Calculated properties

antiperovskite Mn₄N [Pm3̄m], +1% uniaxial strain along [001] / r2SCAN (remark: without LO-TO splitting) / maximum zone-center phonon frequency (no LO-TO splitting) 577 cm^-1
Ba₄SbTe₂I [I4/mmm] / SevenNet-l3i5 (machine-learned potential) (remark: without LO-TO splitting) / maximum zone-center phonon frequency (no LO-TO splitting) 100 cm^-1